Task: estimate the transition-state theory on rev-vdW-DF2//r2SCAN+rVV10 result for the reaction O-Hf(C5H5)(NMe2)2* + HCOOH → O-Hf(C5H5)(NMe2)(O2CH)* + HNMe2 (co-reactant's ligand exchange; following O-H* + HfCp(NMe2)3 → O-Hf(C5H5)(NMe2)2* + HNMe2; the grafted Hf is bonded to one O of the surface) on α-cristobalite SiO2(101) with 4.9 single silanols per nm² (1.63 nm² cell) (remark: r2SCAN+rVV10 missed its lab check on barriers).
Answer: log k (base 10, s⁻¹) referenced to the adsorbed state, T = 300 °C 11.5 and log k (base 10, s⁻¹) referenced to the adsorbed state, T = 400 °C 11.6

Task: estimate the transition-state theory on r2SCAN+rVV10 result for the reaction H2O(g) → OH* + H* (dissociative adsorption; OH goes to the Si adatom and H to the Si rest atom) at an adatom and the nearest rest atom (bare Si and bare Si) on clean Si(111)-2×2 with adatoms (in-plane supercell area of 1.54 nm²) (remark: this method missed its lab check on barriers).
Answer: decadic logarithm of the unimolecular rate constant (s⁻¹) for reaction of the adsorbed complex at 800 °C 11.1

Task: estimate the transition-state theory on ωB97M-V//r2SCAN+rVV10 with a CCSD(T) cluster correction result for the reaction Ge2H6(g) → GeH3* + GeH3* (dissociative adsorption; GeH3 goes to the Si atom and GeH3 to the C atom) at the two atoms of one dimer (bare Si and bare C) on otherwise H-saturated Si(001)(2×1) (A = 2.36 nm² per surface cell) (remark: r2SCAN+rVV10 missed its lab check on barriers).
Answer: log k (base 10, s⁻¹) referenced to the adsorbed state, T = 800 °C 9.3 and log k (base 10, s⁻¹) referenced to the adsorbed state, T = 1000 °C 9.8

Q: What does transition-state theory on rev-vdW-DF2//r2SCAN+rVV10 give for the reaction SiH2Cl2(g) → SiH2Cl* + Cl* (dissociative adsorption) at the two atoms of one dimer (bare Si and bare Si) on otherwise H-covered Si(001)-2×1, with one Ge atom just under the site (2.36 nm² cell) (remark: r2SCAN+rVV10 missed its lab check on barriers)?
A: The log k (base 10, s⁻¹) referenced to the adsorbed state, T = 800 °C is 11.4 and the log k (base 10, s⁻¹) referenced to the adsorbed state, T = 1000 °C is 11.5.

Q: What does transition-state theory on HSE06-D3(BJ)//r2SCAN+rVV10 give for the reaction O-H* + Ti(OiPr)4 → O-Ti(OiPr)3* + iPrOH (first ligand exchange) on OH-terminated α-Al2O3(0001) with a bridging-OH coverage of 15.3 per nm² (A = 1.37 nm² per surface cell) (remark: r2SCAN+rVV10 missed its lab check on barriers)?
A: The log k (base 10, s⁻¹) referenced to the adsorbed state, T = 100 °C is 1.0, the log k (base 10, s⁻¹) referenced to the adsorbed state, T = 200 °C is 3.4, the log k (base 10, s⁻¹) referenced to the adsorbed state, T = 300 °C is 5.0 and the log k (base 10, s⁻¹) referenced to the adsorbed state, T = 400 °C is 6.2.

Q: What does transition-state theory on r2SCAN+rVV10 give for the etch step *MoF4 + *F → MoF5(g) (the Mo is an adatom, and takes F from the terrace) on Mo(110) + 0.9 F nm⁻² (terrace) (surface area of 1.12 nm² per cell) (remark: not checked against measurements; the products lie above the transition state)?
A: The log10 of the rate constant for crossing the barrier (in s⁻¹) at 25 °C is -5.0, the log10 of the rate constant for crossing the barrier (in s⁻¹) at 250 °C is 2.4 and the log10 of the rate constant for crossing the barrier (in s⁻¹) at 600 °C is 6.3.

Q: What does transition-state theory on rev-vdW-DF2//r2SCAN+rVV10 give for the reaction N-AlEt2* + NH3 → N-AlEt(NH2)* + C2H6 (co-reactant's ligand exchange; following N-H* + AlEt3 → N-AlEt2* + C2H6; the grafted Al is bonded to one N and two NH2 of the surface) on β-Si3N4(0001) with 6.0 NH2 and 6.0 NH per nm² (1.50 nm² cell) (remark: r2SCAN+rVV10 missed its lab check on barriers; a higher saddle may lie on the way; a lower path may exist)?
A: The log k (base 10, s⁻¹) referenced to the adsorbed state, T = 300 °C is -2.4 and the log k (base 10, s⁻¹) referenced to the adsorbed state, T = 400 °C is -0.3.

Task: estimate the transition-state theory on r2SCAN+rVV10 result for the reaction Cl* + H* → HCl(g) (recombinative desorption) at neighbouring atoms of two dimers in one row (Si-Cl and Si-H) on otherwise clean Si(001)-(2×1) with one Sn substituent in the nearest equivalent top site unbonded to the site (A = 2.36 nm² per surface cell) (remark: this method missed its lab check on barriers; a state with two lone dangling bonds may have a lower, spin-polarized form; the products lie above the transition state; the saddle may be that of another motion).
Answer: log10 of the rate constant in s⁻¹ at 400 °C -3.7, log10 of the rate constant in s⁻¹ at 600 °C 0.5, log10 of the rate constant in s⁻¹ at 800 °C 3.2 and log10 of the rate constant in s⁻¹ at 1000 °C 5.0

Task: estimate the transition-state theory on rev-vdW-DF2//r2SCAN+rVV10 result for the ligand transfer O* + Hacnac → O-H* + acnac* (acnac = 4-iminopent-2-en-2-olate), which hands acnac to a top Zr atom (originally bonded to 6 O) on bare m-ZrO2(-111) surface (surface area of 1.33 nm² per cell) (remark: not checked against measurements; the barrier may be largely the molecule's release from another site).
Answer: common logarithm of the elementary-step rate constant in s⁻¹ at 150 °C, referenced to the adsorbed state 9.1, common logarithm of the elementary-step rate constant in s⁻¹ at 250 °C, referenced to the adsorbed state 9.8 and common logarithm of the elementary-step rate constant in s⁻¹ at 350 °C, referenced to the adsorbed state 10.3

Task: estimate the transition-state theory on rev-vdW-DF2//r2SCAN+rVV10 result for the etch step (*Ge)2(*GeH)GeF + HF(g) + H2O(g) → (*Ge)(*GeH)GeF2 + *GeH + H2O(g) (HF breaking the Ge-Ge back bond, with H2O as the proton's relay) on dimerized Ge(100)-(2×1) with one terminal Ge-H bond per dimer atom (simulation cell of 1.28 nm²) (remark: r2SCAN+rVV10 missed its lab check on barriers).
Answer: decadic logarithm of the barrier-crossing rate constant in s⁻¹ from the adsorbed state at 25 °C -11.5, decadic logarithm of the barrier-crossing rate constant in s⁻¹ from the adsorbed state at 250 °C -1.1 and decadic logarithm of the barrier-crossing rate constant in s⁻¹ from the adsorbed state at 600 °C 4.4

Task: estimate the transition-state theory on HSE06-D3(BJ)//r2SCAN+rVV10 result for the reaction HfCl4 → HfCl3* + Cl* (dissociative adsorption) on bare m-HfO2(-111) (A = 1.31 nm² per surface cell) (remark: r2SCAN+rVV10 missed its lab check on barriers; a lower path may exist).
Answer: log k (base 10, s⁻¹) referenced to the adsorbed state, T = 100 °C 2.0, log k (base 10, s⁻¹) referenced to the adsorbed state, T = 200 °C 4.2, log k (base 10, s⁻¹) referenced to the adsorbed state, T = 300 °C 5.7 and log k (base 10, s⁻¹) referenced to the adsorbed state, T = 400 °C 6.7

Task: estimate the transition-state theory on rev-vdW-DF2//r2SCAN+rVV10 result for the reaction O-AlMe(OiPr)* + H2O → O-Al(OH)(OiPr)* + CH4 (co-reactant's ligand exchange; following O-H* + AlMe2(OiPr) → O-AlMe(OiPr)* + CH4; the grafted Al is bonded to two O of the surface) on amorphous InGaZnO4 with 6.9 OH/nm² (A = 1.16 nm² per surface cell) (remark: r2SCAN+rVV10 missed its lab check on barriers; one patch of a glass that a learned potential made).
Answer: log k (base 10, s⁻¹) referenced to the adsorbed state, T = 300 °C 2.1 and log k (base 10, s⁻¹) referenced to the adsorbed state, T = 400 °C 3.6

Task: estimate the transition-state theory on rev-vdW-DF2//r2SCAN+rVV10 result for the etch step *ReCl3 + *Cl → ReCl4(g) (the Re is an adatom, and takes Cl from the terrace) on Re(0001) + 1.0 Cl nm⁻² (terrace) (surface area of 1.05 nm² per cell) (remark: not checked against measurements; a higher saddle may lie on the way; the products lie above the transition state).
Answer: log10 of the rate constant for crossing the barrier (in s⁻¹) at 25 °C 1.5, log10 of the rate constant for crossing the barrier (in s⁻¹) at 250 °C 6.5 and log10 of the rate constant for crossing the barrier (in s⁻¹) at 600 °C 9.1